DFT-PBEsol run on α-cristobalite SiO2(101) slab bearing 4.9 single silanols (≡Si-OH) per square nanometer of surface, band of the bend of OH bonded to Hf and Si (one mode per cell) at the reacting site after the step O-HfCl3* + H2 → O-HfHCl2* + HCl (earlier: HfCl4 binds at O-H and loses Cl as HCl), simulation cell of 1.6 nm² (remark: not checked against measurements; the product may have lower forms) finished: infrared intensity (per cell, field normal to the surface) = 96 km/mol
rev-vdW-DF2 run on 2×1 reconstruction of clean Si0.5Ge0.5(001), band of the wag of BH2 bonded to Si (one mode per cell) at the reacting site after the step BH3(g) → BH2* + H* (at the two atoms of one dimer (bare Si and bare Si)), simulation cell of 2.5 nm² (remark: not checked against measurements; the product may have lower forms) finished: infrared intensity (per cell, field normal to the surface) = 4.9 km/mol
r2SCAN+rVV10 run on amorphous InGaZnO4 with 6.9 OH per nm², band of the symmetric Si-Cl stretch of Cl bonded to Si (mixed with the Si-Si stretch of Si bonded to three Cl and Si; the highest in wavenumber of 3 such; one mode per cell) at the reacting site after the step O-H* + Si2Cl6 → O-Si(SiCl3)Cl2* + HCl (SiCl3 = trichlorosilyl), 1.2 nm² cell (remark: not checked against measurements; one small patch, and a learned potential made the glass; the product may have lower forms) finished: infrared intensity (per cell, field normal to the surface) = 8.5 km/mol
DFT-PBEsol run on clean alpha-Al2O3 (0001), band of the rock of CH3 bonded to N (the 3rd highest in wavenumber of 4 such; one mode per cell) at the reacting site after the step SiMe2(NMe2)2 → SiMe2(NMe2)* + NMe2*, simulation cell of 1.4 nm² (remark: not checked against measurements; other bonds also changed, which the equation doesn't show; the product may have lower forms; rough, from few k-points) finished: infrared intensity (per cell, summed over both in-plane directions) = 2.3 km/mol